Calculated properties

monoclinic zinc tungstate, (010) slab, 11.6 Å slab; vdW-DF-cx; electron affinity 4.2 eV
monoclinic MoS4W (Pm, #6), 2D form, thickness 1 layer; DFT-LDA; electron affinity 4.3 eV
In2GaPAs2 (P3m1), (11-20) surface, 4.2 Å film; r2SCAN meta-GGA; electron affinity 3.6 eV
monoclinic S3SeW2 (Pm, #6), 2D form, 2-layer; rev-vdW-DF2 (remark: doubtful); electron affinity 4.6 eV
B3 aluminum arsenide, (110) slab, 8.1 Å slab; PBE+D3(BJ); electron affinity 4.2 eV [experiment: AlAs (F-43m): electron affinity = 3.5 eV (300 K)]
w-aluminum nitride, (10-10) slab, 13.5 Å slab; RPBE; electron affinity 2.8 eV [experiment: AlN (wurtzite, P63mc): electron affinity = 1.9 eV (298 K)]
SiGe (Cm), (010) surface, 5.9 Å film, hydrogen-capped; DFT (PBEsol); electron affinity 3.4 eV
trigonal AlGaN2 (P3m1, #156), (11-20) slab, 4.7 Å slab; DFT (PBE); electron affinity 3.8 eV